DFT results

We ran r2SCAN meta-GGA on K2Np(BO3)2 (space group R-3m) and found that its DOS effective mass m_d* of the conduction band is 16 m_e, its effective density of states in the conduction band at room temperature is 1.6e+21 cm⁻³, its energy of the next same-spin conduction band above the lowest conduction band is 0.11 eV, its effective mass of a hole (m*_h) is 24 m_e, its hole DOS effective mass is 23 m_e and its effective valence band density of states (300 K) is 2.7e+21 cm⁻³.
When BaCeCuTeS2 (space group Cmcm) is calculated with r2SCAN+rVV10, the DOS effective mass m_d* of the conduction band is 1.0 m_e, the effective density of states in the conduction band at room temperature is 2.5e+19 cm⁻³, the energy of the next same-spin conduction band above the lowest conduction band is 0.25 eV, the hole DOS effective mass is 32 m_e, the effective valence band density of states (300 K) is 4.6e+21 cm⁻³ and the splitting between the top valence band and the next same-spin band is 0.00 eV.